{"formula": "magnesium at the Σ5 (310)[001] symmetric tilt grain boundary in fcc iridium", "case": "substituting on the most open Ir site, one solute atom per 0.94 nm²", "xc": "r²SCAN", "remark": "this method missed its lab check", "segregation energy from a substitutional site in bulk Ir (negative if bound) [eV]": -0.62}